Computed values

| Crystal | Space group | Method | Result |
|---|---|---|---|
| TiRh<sub>2</sub> intermetallic | Cmmm, #65 | r²SCAN | nearest-neighbour Ti–Rh distance 2.60 Å |
| NdPrO<sub>2</sub>Br<sub>2</sub> | P4mm, #99 | r2SCAN+rVV10 | nearest-neighbour Nd–O distance 2.35 Å; nearest-neighbour Pr–O distance 2.37 Å; nearest-neighbour Nd–Br distance 3.25 Å; nearest-neighbour Pr–Br distance 3.25 Å |
| ZrPd2Au2 | C2/m | r²SCAN | nearest-neighbour Zr–Pd distance 2.80 Å; nearest-neighbour Pd–Au distance 2.85 Å |
| C12H16N2O4 | P-1 | r2SCAN+rVV10 | nearest-neighbour H–N distance 1.02 Å; nearest-neighbour C–H distance 1.08 Å; nearest-neighbour O–N distance 1.24 Å; nearest-neighbour C–N distance 1.35 Å; nearest-neighbour C–O distance 1.37 Å |
| Mg<sub>4</sub>RhPtSn<sub>2</sub> intermetallic | P-6m2, #187 | r²SCAN | nearest-neighbour Pt–Sn distance 2.63 Å; nearest-neighbour Rh–Sn distance 2.63 Å; nearest-neighbour Mg–Rh distance 2.76 Å; nearest-neighbour Mg–Pt distance 2.83 Å |
| strontium niobium vanadium oxide SrNbVO<sub>6</sub> | P3, #143 | r²SCAN | nearest-neighbour V–O distance 1.74 Å; nearest-neighbour Nb–O distance 1.87 Å; nearest-neighbour Sr–O distance 2.51 Å |
| BaSr<sub>4</sub>Ca<sub>3</sub> intermetallic | P4/mmm, #123 | r²SCAN | nearest-neighbour Sr–Ca distance 4.02 Å; nearest-neighbour Ba–Sr distance 4.12 Å |
| Ba<sub>5</sub>Al<sub>4</sub>Bi<sub>5</sub> intermetallic | P4nc, #104 | r2SCAN+rVV10 | Al–Al nearest-neighbor distance 2.64 Å; nearest-neighbour Al–Bi distance 2.70 Å; nearest-neighbour Ba–Bi distance 3.51 Å |